{"compound": "reaction RuO(EtCp)* → Ru(EtCp)* + O* on Ru(10-15)", "method": "rev-vdW-DF2", "stretched Ru-O bond length in the TS geometry (bond breaking) [Å]": 2.30, "rigid-slab imaginary frequency at the first-order saddle point, given as a positive number [cm⁻¹]": 116, "net charge on the adsorbate at the saddle point (Bader partitioning) [e]": -0.91, "ZPE correction to E_a,fwd [eV]": 0.07}